First-principles data

When dilute-limit Zr incorporation in Ta3AlC2 MAX phase is calculated with r²SCAN, the heat of solution of Zr is -1.48 eV, the heat of solution of Zr at saturation is 0.11 eV and the change of volume by one atom of Zr is 3.2 Å³. We ran r²SCAN on dilute-limit Zr incorporation in tetragonal V5SiC2 in I4/mcm and found that its heat of solution of Zr is 0.69 eV, its heat of solution of Zr at saturation is 1.59 eV and its change of volume by one atom of Zr is 8.5 Å³. We ran r²SCAN on dilute-limit Zr incorporation in monoclinic TiNb5C6 in C2/m and found that its heat of solution of Zr is -1.93 eV, its heat of solution of Zr at saturation is 0.19 eV and its change of volume by one atom of Zr is 3.2 Å³. We ran r²SCAN on a dilute Zr solute in Ta5NbC4 in C2/m and found that its heat of solution of Zr is -0.96 eV, its heat of solution of Zr at saturation is 0.36 eV and its change of volume by one atom of Zr is 3.4 Å³.